Computed values

- triclinic TlGa9(OH)10F20 (#2), gap: G0W0, wavelength: 589, thickness: 500: r2SCAN with independent particles and G0W0's gap, at long wavelengths static refractive index in the independent-particle approximation 1.52, zero-frequency birefringence at the independent-particle level 0.041
- tetragonal RbMgSb (#129), gap: HSE06, wavelength: 589, thickness: 500: r2SCAN with independent particles and HSE06's gap, at long wavelengths static refractive index in the independent-particle approximation 2.67, zero-frequency birefringence at the independent-particle level 0.096
- trigonal Si5C5H2 (#156), gap: HSE06, wavelength: 589, thickness: 500: r2SCAN with independent particles and HSE06's gap, at long wavelengths static refractive index in the independent-particle approximation 2.31, zero-frequency birefringence at the independent-particle level 0.030
- trigonal ordered Mg0.25Zn0.75Te0.25S0.75 (#156), gap: HSE06, wavelength: 589, thickness: 500: r2SCAN+rVV10 with independent particles and HSE06's gap, at long wavelengths static refractive index in the independent-particle approximation 2.36, zero-frequency birefringence at the independent-particle level 0.012